DFT results

crystal & symmetry & method & remark & result \\
\hline
Ca3Co4Ga4 & I-43m & r2SCAN meta-GGA & With all its spins parallel, the crystal lies 57 meV per spin above this order in r2SCAN, which is far more than in the model. So its spins don't follow the model, and none of these values can be relied on & θCW 105 K \\
Cu2 Eu1 K1 Te4 & No. 99 & r2SCAN+U & - & θCW 1.4 K \\
B2 Ni3 O8 Pt1 & No. 12 & r2SCAN+U & - & θCW -16 K \\
YFeNiSi2 & I-4m2 & r2SCAN meta-GGA & - & θCW 44 K \\
Fe1 Rh1 V6 & No. 65 & r2SCAN meta-GGA & - & θCW -1040 K \\
Fe3AuAl4 & P4/mmm & r2SCAN meta-GGA & - & θCW -261 K \\
tetragonal perovskite SrCrO3 & - & r2SCAN meta-GGA & - & θCW -24 K; minimum spin-wave velocity 16 km/s \\
Rh1 Sc8 Sn2 & No. 71 & r2SCAN meta-GGA & - & θCW 347 K \\